Simulation summary

## Mo₃S₆Te₂W (space group P-6m2, No. 187), neutral Mo self-interstitial (Moᵢ), calculated in a cell of 36 atoms
r2SCANh results
remark: doubtful
calculated energy gap between occupied and unoccupied states: 0.073 eV

## Ti2TaGe6 (space group C222), (001) surface, 20.2 Å film
PBEsol results
specific surface energy: 1.78 J/m2

## GeIrNi₇Si₇ (space group Pm, No. 6)
LDA results
near-Fermi-level density of states (DOS, window half-width ≈ 0.4 eV): 0.286 states/eV per atom

## AgCNO (space group P2₁/m, No. 11)
PBEsol results
calculated maximum bandgap in the neighbourhood of the Fermi energy: 3.046 eV
calculated energy gap between occupied and unoccupied states: 3.046 eV

## Al₆Ni₅Pt (space group Cmmm, No. 65), neutral C in an interstitial position (Cᵢ), 36-atom simulation cell, with respect to the elemental phases
PET-OMat-S (machine-learned potential) results
formation enthalpy: 2.54 eV

## Zr4NiGe (space group I422), Sn substituting for Ge, 1 in 4
HSEsol results
near-Fermi-level density of states (DOS, window half-width ≈ 0.4 eV): 0.878 states/eV per atom

## CdCl₆SbTl (space group P312, No. 149), (11-20)-oriented surface, 13.7 Å thick film
HSEsol results
IP: 7.24 eV

## Pb₃S₂Se₂Sn (space group Cmmm, No. 65)
HSE06 results
calculated maximum bandgap in the neighbourhood of the Fermi energy: 0.219 eV
calculated energy gap between occupied and unoccupied states: 0.219 eV

## Al5PSb3As (space group Cm)
WC results
volume: 26.2 A^3/atom

## Ba2IrO4 (space group P4/mmm), Cl substituting for O, 1 in 16
r2SCAN results
remark: not the ground state
net μ_spin per cell: 11 μB
largest on-site spin moment: 1.348 μB

## Cu₄InMn (space group P6₃mc, No. 186), neutral antisite In on the Cu sublattice (InCu) (site 2 of 2), 36-atom simulation cell, with respect to the elemental phases
r2SCAN results
remark: doubtful
formation enthalpy: 0.74 eV

## AlH₆Pr (space group R-3m, No. 166), (11-20)-oriented surface, 9.4 Å thick film
r2SCAN results
largest on-site spin moment: 1.843 μB

## Hf2TiSe4Te2 (space group Cm), sheet, 1 layer
PET-OMat-S (machine-learned potential) results
remark: doubtful: it includes the strain energy of another functional's geometry
formation energy from the elements: -1.10 eV/atom

## Au₃In (space group Pm-3m, No. 221), neutral Au vacancy defect (VAu), Au-rich limit, 32-atom supercell
OFR2 results
remark: doubtful: it includes the strain energy of another functional's geometry
formation enthalpy: 0.12 eV

## HfN₄TiZr₂ (space group C2/m, No. 12), neutral Hf vacancy defect (VHf), calculated in a cell of 32 atoms
r2SCAN+D3(BJ)-ATM results
near-Fermi-level density of states (DOS, window half-width ≈ 0.4 eV): 0.274 states/eV per atom

## La₃ScSe₈Sr₃ (space group R-3m, No. 166)
OFR2 results
near-Fermi-level density of states (DOS, window half-width ≈ 0.4 eV): 0.401 states/eV per atom

## MgCuAs (space group P3m1), (11-20) surface, 8.2 Å film
HSE12s results
electron affinity χ: 3.80 eV

## CsMgP (space group P4/nmm, No. 129)
TPSS results
calculated bandgap: 1.59 eV

## Fe₅O₈ (space group C2/m, No. 12), (1 1 0)-oriented surface, 4.8 Å thick film
HISS results
largest on-site spin moment: 4.191 μB

## Br₂I₂Zr (space group P-1, No. 2), Ta-for-Zr substitution (TaZr), substituted fraction x = 1/6
LDA results
net μ_spin per cell: 1 μB
largest on-site spin moment: 0.595 μB

## Ta4MoVC6 (space group C2/m)
r2SCAN results
unit cell dimension a: 10.34 Å
unit-cell edge length b: 3.111 Å
c-axis length: 8.814 Å
crystal density: 12.21 g/cm3
average nearest-neighbor distance: 2.184 Å
angle between the a and c axes of the conventional cell: 115.2 °

## CHf₂N₄Ti₃ (space group I4mm, No. 107), (1 1 0)-oriented surface, 8.7 Å thick film
HSEsol results
calculated bandgap: 0.00 eV

## Au₂BiCu₂Sn₃ (space group P3m1, No. 156), (11-20)-oriented surface, 4.3 Å thick film
HSE06 results
calculated bandgap: 0.00 eV

## P₂Pd₈Sb (space group C2/m, No. 12), (1 0 0)-oriented surface, 7.1 Å thick film
v2-sregTM results
work function Φ: 4.70 eV

## Hf₃P (space group Cmcm, No. 63), (0 1 0)-oriented surface, 15.4 Å thick film
PET-MAD-S 1.6 (machine-learned potential) results
specific surface energy: 2.07 J/m2

## BaCu₂Rh (space group R3m, No. 160), (11-20)-oriented surface, 8.6 Å thick film
r2SCAN+SOC results
remark: doubtful: it includes the strain energy of another functional's geometry
specific surface energy: 1.00 J/m2

## Ge₂Ni₉Sc (space group P4/mmm, No. 123)
LDA results
near-Fermi-level density of states (DOS, window half-width ≈ 0.4 eV): 0.808 states/eV per atom

## Ca₂Cu₃O₆Sr (space group C2/m, No. 12)
PBEsol results
near-Fermi-level density of states (DOS, window half-width ≈ 0.4 eV): 0.194 states/eV per atom
Voigt–Reuss–Hill shear modulus: 70.83 GPa
E_VRH: 179.7 GPa
ω_max(Γ) of the simulation cell: 570.0 cm⁻¹
mixing enthalpy with respect to P4/mmm SrCuO₂ and P4/mmm CaCuO₂: 8.557 meV per atom
ν_H: 0.268

## FeRh2In (space group Fm-3m), (110) surface, 6.5 Å film
r2SCAN+rVV10 results
work function Φ: 4.62 eV

## Pt4Pd3 (space group Immm)
MACE-MPA-0 (machine-learned potential) results
formation energy from the elements: -0.03 eV/atom

## Mg₃PdZn, (110) surface slab, ≈9-Å-thick layer, indices in the ordered crystal's lattice basis
r2SCAN results
near-Fermi-level density of states (DOS, window half-width ≈ 0.2 eV): 0.387 states/eV per atom

## Ba2CaCu2ZnO6 (space group P4/mmm)
r2SCAN results
unit cell dimension a: 3.856 Å
c-axis length: 12.48 Å